Crystal	System	Method	Remark	Zr-O bond length (min) [Å]	Zr-O bond length (max) [Å]	r(Zr_surf–Cl_ads) [Å]
ZrO2(-111) (monoclinic, clean surface)	surface Zr atom (bonded to 6 O, and to Cl of the adsorbate; 1.3 Å below the adsorbate-free surface's top heavy atom; one of 3 alike) beside reacted SiH2Cl2 (split into ClH2Si (on O and Zr) and Cl (on Zr)), surface coverage 0.75 nm⁻²	r2SCAN+rVV10	other products may be lower	2.05	2.23	2.62